First-principles data

| Crystal | Method | Remark | Result |
|---|---|---|---|
| Fm$\bar{3}$m Ni (110) with a Fd$\bar{3}$m ZnGa$_2$O$_4$ (110) overlayer | r2SCAN+rVV10 | this method missed its lab check | total (electronic + ionic) dielectric constant of the film's bulk phase along the interface normal 10.5; electronic contribution to the film material's bulk dielectric constant along the normal 3.87 |
| F$\bar{4}$3m CdSe (110) on F$\bar{4}$3m InP (110) | HSE06 | this method missed its lab check | band offset CBM(CdSe) − CBM(InP) -0.48 eV |
| In$_{0.0625}$Al$_{0.9375}$As/GaAs interface on a (110) GaAs substrate | HSE06+SOC | - | band offset CBM(GaAs) − CBM(In$_{0.0625}$Al$_{0.9375}$As) -0.106 eV; band offset VBM(In$_{0.0625}$Al$_{0.9375}$As) − VBM(GaAs) -0.486 eV; calculated energy gap of In$_{0.0625}$Al$_{0.9375}$As 1.897 eV; calculated energy gap of GaAs 1.304 eV |
| CuAlO$_2$ (01$\bar{1}$2)/Rh (001) interface | r2SCAN+rVV10 with HSE06 band edges | - | electron injection barrier 2.09 eV |